Simulation summary

We ran derived from a calculation of masses (PBEsol's bands fitted to HSE06's, with spin-orbit coupling) on bulk Janus 2H-MoSeS and found that its limited electron density-of-states effective mass (HSE06) is 1.77 m_0.
We ran derived from a calculation of masses (PBEsol's bands fitted to HSE06's, without spin-orbit coupling) on Ca2HfS4 (Pbam) (carriers: electrons) and found that its limited electron density-of-states effective mass (HSE06) is 0.78 m_0.
We ran derived from a calculation of masses (PBEsol's bands fitted to HSE06's, without spin-orbit coupling) on Ca<sub>2</sub>ThAs<sub>2</sub>Br<sub>2</sub> (R-3m, No. 166) (carriers: electrons) and found that its limited electron density-of-states effective mass (HSE06) is 1.64 m_0.